First-principles data

orthorhombic perovskite SmRhO₃, (100) facet, thickness t = 11.4 Å by PBEsol => surface energy 1.38 J/m2
PdZrAs2 in P4/nmm, (100) surface, 5.8 Å film by optB88-vdW (remark: doubtful: it includes the strain energy of another functional's geometry) => surface energy 1.34 J/m2
YCuBi₂ in P4/nmm, (100) facet, thickness t = 9.0 Å by HSE06 (remark: doubtful: it includes the strain energy of another functional's geometry) => surface energy 0.71 J/m2
BeHgS2 in Pmn21, (100) surface, 3.7 Å film by r2SCAN+SOC (remark: doubtful: it includes the strain energy of another functional's geometry) => surface energy 0.25 J/m2
TaAu4 in I4/mmm, (110) surface, 8.2 Å film by r2SCAN => surface energy 1.47 J/m2
Li₂Ba₂ZrS₅ in C2/m, (010) facet, thickness t = 8.0 Å by PET-OMat-S (machine-learned potential) => surface energy 0.44 J/m2
CdZnS2 in P-4m2, (100) surface, 13.8 Å film by HSE06 => surface energy 0.42 J/m2
Ba₅AuAg₄ in P4/mmm, (110) facet, thickness t = 8.5 Å by r2SCAN => surface energy 0.48 J/m2
Ta2Nb9 in C2/m, (001) surface, 18.6 Å film by PBEsol => surface energy 2.78 J/m2
hexagonal niobium disilicide, (0001) facet, thickness t = 8.8 Å by PBEsol => surface energy 2.50 J/m2
Ba₂AuSe in Cmcm, (001) facet, thickness t = 11.8 Å by PBEsol => surface energy 0.60 J/m2
HgZn₂S₂Te in Imm2, (100) facet, thickness t = 8.0 Å by PBEsol => surface energy 0.27 J/m2